At the r2SCAN+rVV10 level, Pd3PtAs8 [P21] shows a shear modulus of 69 GPa and an E of 177 GPa.
According to DFT (r2SCAN), HfRe2 [P6_3/mmc] has a shear modulus of 79 GPa and an E of 216 GPa.
At the DFT (r2SCAN) level, RbTa8C4Se8 [R3m] shows a shear modulus of 25 GPa and an E of 63 GPa.
At the r2SCAN+U+rVV10 level, CuNiO2 [C2/m] shows a shear modulus of 73 GPa and an E of 194 GPa.
According to DFT (r2SCAN), MgSnO3 [P2_1/c] has a shear modulus of 90 GPa and an E of 228 GPa.
According to r2SCAN+rVV10, Sr3MgCdSb2Te2 [P3m1] has a shear modulus of 25 GPa and an E of 61 GPa.
At the r2SCAN+rVV10 level, KLiO [Cmce] shows a shear modulus of 21 GPa and an E of 54 GPa.
In experiments on CdSnAs2 (I-42d), the Young's modulus is 75 GPa. According to r2SCAN+rVV10, CdSnAs2 [R3m] has a shear modulus of 19 GPa and an E of 51 GPa.
According to DFT (r2SCAN), Co3Sn6RuTe6 [R-3] has a shear modulus of 48 GPa and an E of 121 GPa.
According to DFT (r2SCAN), CaAl2C2 [P-3m1] has a shear modulus of 117 GPa and an E of 271 GPa.
At the r2SCAN+rVV10 level, ordered Ga0.5Al0.5As [P4_12_12] shows a shear modulus of 17 GPa and an E of 47 GPa.
According to r2SCAN+D4, NbTe2 [R-3c] has a shear modulus of 9 GPa and an E of 25 GPa.
According to r2SCAN+rVV10, CuMgTeSe3O10 [P1] has a shear modulus of 20 GPa and an E of 51 GPa.
According to DFT (r2SCAN), Ti6Sn2O [P-3m1] has a shear modulus of 34 GPa and an E of 95 GPa.
At the r2SCAN+rVV10 level, PdPtAs4 [P2_1/c] shows a shear modulus of 85 GPa and an E of 213 GPa.
At the r2SCAN+rVV10 level, Cs2ScTiO3N [P2_1/m] shows a shear modulus of 30 GPa and an E of 76 GPa.